At the r²SCAN+rVV10 level, tetragonal Ag2MgI4 [I-42m, tetragonal] shows a formation energy of -0.64 eV per atom.
At the r²SCAN, of the electrons alone level, monoclinic Tl2Se3 (thallium(III) selenide) [C2/c, monoclinic] shows a refractive index of 3.570 and a birefringence of 0.860.
According to PBEsol, with the gap widened to HSE06's, hexagonal KNbTe2 [P6_3/mmc, hexagonal] (carriers: electrons) has an electronic permittivity with the gap widened to HSE06's of 11.4 and a static permittivity with the gap widened to HSE06's of 13.2.
At the DFT (r2SCAN) level, tetragonal BaC4O4 (barium squarate) [I4/mcm, tetragonal] (remark: without LO-TO splitting) shows a highest zone-center phonon of 1820 cm⁻¹.
At the r²SCAN+rVV10 level, monoclinic ZnGeSbP [Cc, monoclinic] shows an energy above competing phases of 37 meV/atom.
At the PET-OMAD, anharmonic (SCPH), at 300 K (on a structure that the potential relaxed and DFT didn't) level, hexagonal NaPbSb [P6_3mc, hexagonal] (temperature: 300) shows a volume at 300 K by SCPH in a learned potential of 32.52 Å³ per atom.
According to r²SCAN+U, hexagonal RaNiO3 [P6_3/mmc, hexagonal] (temperature: 300) has a lattice thermal conductivity in its best direction at 300 K by the Boltzmann equation in r2SCAN+U of 58.12 W/(m K), a lattice thermal conductivity in r2SCAN+U at 300 K in the worst direction of 3.36 W/(m K), a ratio of the lattice thermal conductivity in r2SCAN+U at 300 K in the best direction to that in the worst of 17.3, a mean lattice thermal conductivity with one isotope of each element at 300 K by the Boltzmann equation in r2SCAN+U of 23.15 W/(m K), a mean width of the phonons, as a share of their frequency, in r2SCAN+U at 300 K of 1.3 % and a share of the lattice thermal conductivity that is tunnelling between modes at 300 K by the Boltzmann equation in r2SCAN+U of 1 %.
According to DFT (r2SCAN), ScNb3S5 [P1] has a density of 4.90 g/cm³ and a cohesive energy of 5.58 eV/atom.
At the DFT (r2SCAN) level, orthorhombic bismuth niobate shows a formation energy of -2.30 eV per atom.
According to hybrid DFT (HSE06), hexagonal PtSe2 (platinum diselenide) [P6_3mc, hexagonal] has a calculated least direct gap of 1.27 eV.
According to optB86b-vdW, monoclinic InTeBr [P2_1/c, monoclinic] has a formation energy of -0.53 eV per atom.
According to DFT (r2SCAN), orthorhombic NaTeO2F [Pnma, orthorhombic] has a magnetic moment of 0.00 μB per atom.